First-principles data

- HfTaNbC₃(010) (Imm2, orthorhombic), 6.7 Å thin film: r²SCAN+D3(BJ) work function 3.25 eV
- V₃Ga (vanadium-gallium) (Cmmm, orthorhombic), (010) slab, 8.3 Å thin film: r²SCAN+rVV10 work function 4.67 eV
- Fe₂TeSe(112̄0) (R3̄m, rhombohedral), 3.6 Å thin film: PBEsol (remark: doubtful) work function 4.37 eV
- TiSSe, neutral Ti-site vacancy in a sheet, supercell size: 36 atoms: PBE (remark: doubtful) work function 5.96 eV